First-principles data

[a collision-limit estimate on CCSD(T)//PBE0-D3(BJ)] the gas-phase reaction InCl2(NMe2) → InCl2 + NMe2 (remark: not checked against measurements): log10 of an upper bound on the high-pressure rate constant in s⁻¹ (200 °C) = -6.8, log10 of an upper bound on the high-pressure rate constant in s⁻¹ (300 °C) = -2.2, log10 of an upper bound on the high-pressure rate constant in s⁻¹ (400 °C) = 1.0
[r2SCAN] monoclinic ZrO2 (P21/c), Os atom occupying a Zr lattice site, net spin 1 μB at charge -3 and 0 μB at charge -4, in a metastable form at charge -4 (remark: one charge is never the lowest (negative U); it has rearranged away from the named sites; one charge would lose its carrier to a band; such values missed their lab check): relaxation energy (charge -3, from the geometry of charge -4) = 0.78 eV, Huang Rhys factor (charge -3, from the geometry of charge -4) = 23, effective phonon energy (charge -3, along the -3/-4 configuration coordinate) = 25 meV, relaxation energy (charge -4, from the geometry of charge -3) = 0.62 eV, Huang Rhys factor (charge -4, from the geometry of charge -3) = 19, effective phonon energy (charge -4, along the -3/-4 configuration coordinate) = 23 meV
[harmonic transition-state theory on RPBE//rev-vdW-DF2] CoSi2(111) surface reaction SiH2N(C(CH3)(NCH(CH3)2))(CH(CH3)2) → iPr-amd + SiH2 (Si termination, all species adsorbed), iPr-amd: N,N'-diisopropylacetamidinate: log10 of the forward rate constant in s⁻¹ (200 °C) = 1.9, log10 of the forward rate constant in s⁻¹ (300 °C) = 3.9, log10 of the forward rate constant in s⁻¹ (400 °C) = 5.2, log10 of the backward rate constant in s⁻¹ (300 °C, per site at unit coverages) = 6.7
[PBEsol on r2SCAN geometries] Pt3 Ti1 (Pm-3m), glide on (111) with slip vector 1/6[11-2], between atomic planes 2.26 Å apart (remark: not checked against measurements; the energy rises all the way to the end): unstable stacking fault energy (relaxed only along the normal) = 593 mJ/m²